Calculated properties

| crystal | space group | system | functional | remark | result | measured |
|---|---|---|---|---|---|---|
| GaCuPtMg | F4̄3m | - | rVV10+SOC | without LO-TO splitting | highest optical phonon frequency at Γ 274 1/cm | - |
| Ca2ZnAuN | P4/mmm | - | SevenNet-l3i5 (machine-learned potential) | without LO-TO splitting | highest optical phonon frequency at Γ 524 1/cm | - |
| Cd₃Zn₂Te₅ | I4̄m2 | - | vdW-DF2 | - | elastic modulus C44 19.72 GPa; Poisson's ratio (Voigt–Reuss–Hill average) 0.324; longitudinal wave velocity of the polycrystalline aggregate 3.259 km s⁻¹; polycrystalline shear wave velocity 1.663 km s⁻¹; elastic Debye temperature θD 165.9 K | - |
| Sn4RuP4 | P1 | - | DFT-PBEsol | doubtful | mean high-frequency relative permittivity 20.66; directionally averaged long-wavelength refractive index 4.545 | - |
| Zn2AsBr | I-42d | - | DFT-PBEsol | doubtful | mean high-frequency relative permittivity 7.510; directionally averaged long-wavelength refractive index 2.740 | - |
| Hf2ZrN2 | C2/m | - | DFT (r2SCAN) | - | cell volume per atom 14.1 Å³/atom | - |
| ZnBa₃O₄ | Cmmm | - | MACE-MPA-0 (machine-learned potential) | - | ΔEf -2.11 eV/atom | - |
| Zn₂CuY₃ | P3̄m1 | lattice parameters set to Y₃AuZn₂ values | hybrid DFT (HSE06) | - | mean density of states in a window of roughly ±0.2 eV centred on EF 0.668 states/eV per atom | - |
| ScBa₂SbO₆ | Fm3̄m | biaxially strained by +2.25% in the (001) plane, cell otherwise fixed | DFT-PBEsol | - | static dielectric constant ε0 30.0 | unstrained ScBa2SbO6 (tetragonal): static permittivity 24.3 (at 1 MHz) |
| Ag₃SbO₄ | P4̄3n | - | hybrid DFT (HSE06) | doubtful | calculated band gap 0.69 eV | - |
| Sn₂CdPb₃S₆ | C2/m | - | DFT-PBEsol | - | Hill shear modulus 26.29 GPa; isotropic Young's modulus in the Voigt–Reuss–Hill (VRH) scheme 67.66 GPa; Poisson's ratio (Voigt–Reuss–Hill average) 0.287; longitudinal wave velocity of the polycrystalline aggregate 3.638 km s⁻¹; polycrystalline shear wave velocity 1.988 km s⁻¹ | - |
| Zn₄YCa | Immm | - | DFT (r2SCAN) | - | mean density of states in a window of roughly ±0.2 eV centred on EF 0.525 states/eV per atom | - |
| HgPb₅S₆ | P3̄m1 | - | DFT (r2SCAN) | - | CBM effective mass 0.20 m_0 | - |
| AlZnCa | C2/m | - | PET-MAD-S 1.6 (machine-learned potential) | - | lowest q = 0 optical phonon frequency ν_opt (minus sign if imaginary) 109.7 1/cm | - |
| ScGe₂ | Cmcm | ε_biax = -1% in the (001) plane | DFT-PBEsol | - | cell volume per atom 17.5 Å³/atom | - |
| TiZr2S2Se4 | C2/m | +1.5% biaxial strain in the (010) plane | rVV10 | - | E_strain 2.759 meV per atom; average in-plane normal stress (+ tensile, − compressive) 1.197 GPa | - |